DFT results

| crystal | space group | case | method | result | measured |
|---|---|---|---|---|---|
| wurtzite-derived zinc silicon nitride | - | - | PBE+D3(BJ) | electron effective mass 0.32 electron masses | - |
| Pb6NiCo2Mn3 | Cmmm, no. 65 | - | PBEsol | density 11.69 g/cm³; mean distance to the nearest neighbour 2.677 Å; lattice constant a 5.443 Å; lattice constant b 9.286 Å; lattice constant c 8.904 Å; mean distance from the Pb site to its 6 nearest neighbours 2.713 Å | - |
| SnPbLa2S6 | P2_1/c, no. 14 | -3.6% uniaxial strain along [100] | PBEsol | density of states within about 0.4 eV of the Fermi level 0.220 states/eV per atom; energy relative to the unstrained cell 4.820 meV/atom; uniaxial stress, positive in tension -1.692 GPa | - |
| rock-salt thallium(I) bromide | Fm-3m, no. 225 | - | HSE06 | calculated band gap 2.9 eV | TlBr (Pm-3m): band gap 2.8 eV |
| diamond cubic silicon | - | - | GW (G₀W₀@LDA) | calculated band gap 1.2 eV | band gap 1.12 eV (cubic, 298 K) |
| AgFe | Cmmm, no. 65 | - | PBEsol | formation energy 0.4 eV per atom | - |
| TiHfSi4 | Amm2, no. 38 | +1.5% uniaxial strain along [100] | LDA (VWN) | density of states within about 0.2 eV of the Fermi level 0.243 states/eV per atom | - |
| PdPtRb4C4 | P-3m1, no. 164 | +3% biaxial strain in the (0001) plane | PBE0@PBE | calculated band gap 2.9 eV | - |
| AsGa2AlN4 | P-4m2, no. 115 | - | PET-OMat-S (machine-learned potential) | volume 12 Å³ per atom | - |
| manganese nickel nitride | Pm-3m, no. 221 | +1.5% uniaxial strain along [001] | LDA | density of states within about 0.2 eV of the Fermi level 1.618 states/eV per atom; spin polarisation near the Fermi level 16.03 %; largest spin moment on one atom 1.826 μB | - |
| SnHf2SiO8 | I-4m2, no. 119 | +4.5% biaxial strain in the (100) plane | r²SCAN | energy relative to the unstrained cell 50.55 meV/atom; mean in-plane stress, positive in tension 14.22 GPa | - |
| CoFe | P-3m1 | -1.5% biaxial strain in the (10-10) plane, other dimensions held | MACE-MPA-0 (machine-learned potential) | energy relative to the unstrained cell 4.987 meV/atom; mean in-plane stress, positive in tension -4.589 GPa | - |
| SnZrSe4 | - | two-dimensional (2D) nanosheet, +6% biaxial strain in its plane | PBE | mean distance to the nearest neighbour 2.751 Å; height between the outermost atoms 2.975 Å; shortest distance from Se to its first shell of neighbours 2.733 Å; longest distance from Se to its first shell of neighbours 2.879 Å | - |
| AlInSb2 | Ima2, no. 46 | - | PBEsol | volume 32 Å³ per atom | - |
| Pb2Cs2ClBr5 | Fmm2, no. 42 | - | SevenNet-l3i5 (machine-learned potential) | shear modulus (Hill average) 6.09 GPa; Young's modulus (Hill average) 16.36 GPa | - |
| Cu5IrMoTi3 | Amm2, no. 38 | at 8 GPa | r²SCAN | lattice constant a 4.331 Å; lattice constant b 4.301 Å; lattice constant c 14.14 Å; density 9.450 g/cm³; mean distance to the nearest neighbour 2.536 Å; mean distance from the Mo site to its 14 nearest neighbours 2.778 Å | - |
| silicon diselenide | C2, no. 5 | - | HSE06@PBE | calculated band gap 2.3 eV | SiSe2 (phase not stated): band gap 2.4 eV |
| gallium telluride | - | two-dimensional (2D) nanosheet, +1% uniaxial strain in its plane, at right angles to a shortest lattice vector | HSE06 | calculated smallest direct gap 2.668 eV | - |
| HgRb2F4 | I4/mmm, no. 139 | at 2 GPa | PBE+D4 | electron effective mass 0.72 electron masses | - |
| In2NSb | P-4m2, no. 115 | - | vdW-DF-cx | lowest optical phonon at the zone centre (negative if imaginary) 44.98 cm⁻¹ | - |
| Si2GeO6 | C2, no. 5 | +1% uniaxial strain along [010], other dimensions held | PBE | mean distance to the nearest neighbour 1.642 Å; shortest distance from Ge to its first shell of neighbours 1.745 Å; longest distance from Ge to its first shell of neighbours 1.747 Å | - |
| ZrHfSrBaO6 | Pmmm, no. 47 | - | PBEsol | lattice constant a 4.142 Å; lattice constant b 5.860 Å; lattice constant c 5.863 Å; density 6.893 g/cm³; mean distance to the nearest neighbour 2.236 Å; shortest distance from Hf to its first shell of neighbours 2.062 Å | - |
| LiNaC2 | C2/c, no. 15 | -1.5% biaxial strain in the (001) plane | PBE | lattice constant a 6.344 Å; lattice constant b 6.103 Å; lattice constant c 6.213 Å; density 1.511 g/cm³; mean distance to the nearest neighbour 1.812 Å; shortest distance from Li to its first shell of neighbours 2.202 Å | - |
| Sr2F3Cl | R3m, no. 160 | - | PBE | electron effective mass 0.50 electron masses | - |